compound	space group	theory	remark	mixing energy relative to YTaO4 and LuTaO4 in the P2/c structure [meV per atom]
YLuTa2O8	P2	r2SCAN	doubtful: it includes the strain energy of another functional's geometry	0.658